First-principles data

| crystal | symmetry | functional | remark | energy difference ΔE with respect to the P-1 phase [meV per atom] |
|---|---|---|---|---|
| monoclinic Al₂SiO₅ | C2/c | RPBE | doubtful: it includes the strain energy of another functional's geometry | 95.89 |
| AlCu | Pm-3m | EAM (force field) | - | -53.23 |